DFT results

Task: estimate the r2SCAN meta-GGA result for orthorhombic Al₂Ga₃P₃Sb₂ in Imm2 (-2% isotropic strain within the (001) plane).
Answer: longest distance from Sb to its first shell of neighbours 2.632 Å and strain normal to the (001) plane 1.794 %